Computed values

Q: What does LAK on r²SCAN geometries give for an O atom (bonded to 2 In, 1 Ga and 1 Zn; to 1 In, 1 Ga and 2 Zn without the defect; 3.95 Å from the defect) at interstitial H (charge +1; as a hydroxyl; nearest metals Zn at 2.3 Å, In at 2.6 Å, Ga at 2.8 Å, Zn at 2.9 Å and Ga at 2.9 Å) in amorphous In-Ga-Zn-O (In:Ga:Zn = 1:3:2) (remark: such values missed their lab check; a learned potential made the glass; includes a lasting rearrangement of the glass)?
A: The quadrupole coupling C_Q of ¹⁷O is 2.95 MHz.

Task: estimate the HSE06 (partly with r²SCAN force constants) + T-matrix and Boltzmann transport result for Ca on Zn's site in ZnInGaO4 [R3m] (ordered model, neutral, 1e20 defects/cm³, averaged over directions) (remark: the same calculation in r2SCAN missed its lab check; the real, disordered material conducts heat much less well; probably a little high, from the phonon mesh).
Answer: added thermal resistivity at 300 K 4.3 m K/kW

Task: estimate the LDA on r²SCAN+rVV10 geometries result for a free-standing (010) slab of antipolar orthorhombic (Pbca) HfO$_2$ with 6 cation layers (Miller indices referred to a 10.0 × 5.2 × 5.0 Å cell, NH substituted for O, 2 per 50 Å² surface cell on each side) (remark: not checked against measurements).
Answer: surface energy (mean of both faces, relative to the crystal and free NH3 and H2O at 0 K) 2.50 J/m2, energy relative to the bulk monoclinic (P21/c) phase and free NH3 and H2O at 0 K 682.3 meV per cation and energy of the crystal that it was cut from relative to the bulk monoclinic (P21/c) phase 28.9 meV per cation

Task: estimate the hybrid DFT (HSE06) result for a Ga atom (bonded to 1 H at 1.76 Å and 4 N at 2.00 to 2.01 Å; bonded to the added H; 4.0 Å into the GaN from the interface at the N face (000-1) of GaN) at interstitial H (charge -1; 4.6 Å into the GaN from the interface at the N face (000-1) of GaN) in a stack of Si$_3$N$_4$ on polar GaN surfaces (remark: one small model of the interface).
Answer: intrinsic-atomic-orbital (IAO) charge of Ga (ground state) 0.81 e

Task: estimate the DLPNO-CCSD(T)/CBS//B3LYP-D4 plus ωB97M-V/SMD solvation result for the wet-etch step in which aqueous OH⁻ breaks the Si-N bond of the SiCN cluster model SiF$_3$-N(CH$_3$)$_2$ (with 3 extra explicit water molecules and 1 M etchant, via an associative route) (remark: this method missed its lab check).
Answer: Gibbs energy of the third intermediate relative to the separated reactants (adduct, 25 °C) -76.5 kJ/mol and Gibbs energy of the product complex relative to the separated reactants (25 °C) -113.4 kJ/mol

Task: estimate the RPBE//rev-vdW-DF2 result for the reaction Rh(CH2CHCHCH2)(Cp)* → Rh(Cp)* + CH2CHCHCH2* on Rh(111) (remark: an adsorbate's ring lies on the surface, and has nearly left its metal; DFT didn't follow the whole path).
Answer: activation barrier from the adsorbed reactant 0.57 eV

Q: What does rev-vdW-DF2 on r²SCAN+rVV10 geometries give for one HCl molecule in bond-switching model of amorphous SiO$_2$ at normal density (at one cell's bottleneck, in a ring of 7 Si and 7 O atoms, centred 2.13 Å from the nearest atom of the undisturbed glass, closest contact H to O 1.65 Å) (remark: not checked against measurements; the glass is a bond-switching model)?
A: The barrier to permeation (highest point of the easiest path through the glass, relative to the free gas) is 1.46 eV and the barrier to diffusion (highest point of the easiest path through the glass, relative to the lowest site) is 1.89 eV.

Task: estimate the harmonic transition-state theory on optB88-vdW//rev-vdW-DF2 result for *NH$_3$ → *NH$_2$ + *H on Mo(321) predosed with fluorine to 10.8 atoms nm⁻² (surface cell area 1.11 nm²) (remark: the same calculation in rev-vdW-DF2 missed its lab check on clean surfaces' barriers; any barrier to entering the layer is left out).
Answer: log10 of the reaction probability per collision from the gas (300 °C, if the layer doesn't block it) -5.5

Q: What does r²SCAN+rVV10 give for SiH$_2$Cl$_2$ on unterminated 4H-SiC(11$\bar{2}$0) (molecular adsorption, coverage 0.93 nm⁻²) (remark: at best metastable, as a reacted form is lower in r2SCAN+rVV10)?
A: The deformation energy of the surface is 0.04 eV, the deformation energy of the adsorbate is 0.05 eV, the interaction energy of the deformed adsorbate and surface is -0.84 eV, the nonlocal dispersion term of the adsorption energy is -0.32 eV, the zero-point energy change on adsorption is 0.01 eV and the highest harmonic wavenumber of the adsorbate is 2308 cm-1.

Q: What does rev-vdW-DF2 give for adsorbed atomic H on Si-terminated, (112)-oriented tetragonal WSi$_2$ predosed with Cl to a coverage of 4.8 × 10¹⁴ atoms/cm² (surface cell area 1.24 nm²) (remark: this method missed its lab check on clean surfaces)?
A: The formation energy (against H2(g)) is -0.26 eV and the change in adsorption energy from the clean surface (positive if weaker) is 0.31 eV.

Task: estimate the LDA on r²SCAN+rVV10 geometries result for a short-circuited CoSi$_2$(111)/Zn$_{0.67}$Mg$_{0.33}$O(0001)/CoSi$_2$(111) capacitor with a wurtzite film and Si-terminated electrodes (8 cation planes thick, ordered alloy with zigzag chains of the rarer cation, fluorite-type CoSi2 strained to fit the film, single domain) (remark: not checked against measurements; an electrode reconstructed; an interface reacted; a band edge is near the Fermi level in r2SCAN+rVV10, so carriers may spill into the film).
Answer: out-of-plane electric field in the film (negative if it opposes the polarization) 1.5 MV/cm

Task: estimate the r²SCAN with a full core hole result for an O atom (neighbours In at 2.08 Å (which has 5 O), In at 2.12 Å (6 O), In at 2.15 Å (6 O), In at 2.18 Å (6 O)) in amorphous In-Ga-Zn-O (In:Ga:Zn = 3:2:1) (pristine structure from quench run 8, 1 eV line broadening, absolute energy scale set by the measured peak of ZnO) (remark: not checked against measurements; a learned potential made the glass).
Answer: peak cross-section of the O K-edge absorption (1st of 3 peaks) 0.95 Mb, peak cross-section of the O K-edge absorption (2nd of 3 peaks) 0.86 Mb and peak cross-section of the O K-edge absorption (3rd of 3 peaks) 0.46 Mb